Computed values

Q: What does DFT (r2SCAN) give for the P interstitial in RhSi (space group Pnma, no. 62) (remark: not checked against measurements; a host atom left its site as it relaxed; may not be converged with the cell's size; may depend on the cell's size)?
A: The relative formation energy of P (most stable site = 0) under extreme Rh-rich conditions, at which a native defect forms at no energy cost is 4.66 eV, the relative formation energy of P (most stable site = 0) under extreme Si-rich conditions, at which a native defect forms at no energy cost is 1.56 eV and the ΔEf relative to the most stable P site (midpoint chemical potentials) is 3.11 eV.